compound  space group  case  theory  remark  result
Cd1 Mg3 S8 Zn4  No. 8  copper-on-magnesium substitution (site 2 of 3), substitution level 1/6  DFT-r2SCAN  -  lattice constant a 26.48 Å; lattice constant b 3.888 Å; lattice constant c 6.782 Å; mean distance from the doped site to its 4 nearest neighbours 2.326 Å; change in volume per atom -1.446 %
Hf4 N2 Zn1  No. 11  neutral hafnium vacancy (3-fold site), 28-atom cell, chemical potentials of the pure elements  r2SCAN+SOC  doubtful: it includes the strain energy of another functional's geometry  defect formation energy 2.82 eV
Hf4Ta4GaSi3  P2  -  DFT-PBEsol  -  bulk modulus 179 GPa
Hf1 Mg2 Sc3  No. 123  -  DFT-PBEsol  doubtful  Poisson's ratio (Hill average) 0.246
Ag1 F1 Sr1 Te1  No. 129  -  PET-MAD-S 1.6 (machine-learned potential)  -  volume 22.8 Å³ per atom
Ag1 Y4  No. 87  neutral silver interstitial, 25-atom supercell  DFT-r2SCAN  -  density of states within about 0.4 eV of the Fermi level 1.249 states/eV per atom
α-AlF3  R-3c  Cl substituting for F, 1 in 24  DFT (LDA)  doubtful: it includes the strain energy of another functional's geometry  substitution energy 3.99 eV
TiMo2Ga2  P4/mbm  (100) surface, 16.7 Å film  r2SCAN+SOC  -  density of states within about 0.2 eV of the Fermi level 0.601 states/eV per atom